Computed values

| compound | symmetry | system | theory | E_vac − EF [eV] |
|---|---|---|---|---|
| La2Pd3Al2 | Cmcm | (021) surface | r2SCAN | 3.2 |
| Cu2ScLaSi2 | P-3m1 | (0001) facet | r2SCAN | 2.0 |
| ZrGe2 (zirconium digermanide) | Cmcm | (130) facet | PBEsol | 4.1 |
| CdAu2Zr | Fm-3m | (331) facet | r2SCAN | 4.4 |
| In7Pt4La3 | C2/m | (100) facet | r2SCAN | 3.3 |
| CdHf2N3 | Pnma | (203) surface | r2SCAN | 2.9 |
| Zn2Pd5As | Pbam | (201) facet | r2SCAN | 4.8 |
| Al6Ni5 | P-3m1 | (0001) facet, no spin | r2SCAN | 4.4 |